First-principles data

Q: What does ωB97M-V//ωB97X-D3(BJ) give for electron-impact ion-pair formation from gas-phase TaF5(AsH3) producing TaF5⁻ and AsH3⁺ (remark: not checked against measurements)?
A: The 0 K thermochemical limit for the reaction is 8.96 eV.

Task: estimate the ωB97M-V//ωB97X-D3(BJ) result for the formation of the B(NH2)2⁺/H⁻ ion pair in electron collisions with free BH(NH2)2 molecules (remark: not checked against measurements).
Answer: 0 K thermochemical limit for the reaction 9.50 eV

Task: estimate the B2GP-PLYP-D3(BJ)//ωB97X-D3(BJ) result for the reaction RhHCl2(g) + e⁻ → RhHCl(g) + Cl⁻(g) (remark: not checked against measurements; a ground state's spin is unsure).
Answer: 0 K thermochemical limit for the reaction -0.65 eV

Task: estimate the B2GP-PLYP-D3(BJ)//ωB97X-D3(BJ) result for Cl atom loss from gaseous ZnCl(OAc) upon electron attachment, with rearrangement of the Zn(OAc)⁻ fragment (remark: not checked against measurements).
Answer: 0 K thermochemical limit for the reaction 2.58 eV

Q: What does PBE0-D3(BJ)//ωB97X-D3(BJ) give for the reaction SiHCl2Br(g) + e⁻ → SiHClBr⁺(g) + Cl(g) + 2e⁻ (remark: not checked against measurements)?
A: The 0 K thermochemical limit for the reaction is 12.36 eV.

Task: estimate the r2SCAN-D4//ωB97X-D3(BJ) result for the gas-phase dissociative electron attachment e⁻ + NEt → C2H5⁻ + N (parent molecule: ethylnitrene) (remark: not checked against measurements).
Answer: 0 K thermochemical limit for the reaction 3.51 eV

Q: What does ωB97M-V//ωB97X-D3(BJ) give for the gas-phase dissociative electron attachment e⁻ + HfCp(OMe)3 → HfCp(OMe)2 + OCH3⁻ (remark: not checked against measurements)?
A: The 0 K thermochemical limit for the reaction is 3.39 eV.

Q: What does r2SCAN-D4//ωB97X-D3(BJ) give for the gas-phase dissociative electron attachment e⁻ + GeCl3(dmp) → GeCl2(dmp) + Cl⁻ (dmp: 3-dimethylaminopropyl) (remark: not checked against measurements)?
A: The 0 K thermochemical limit for the reaction is 0.06 eV.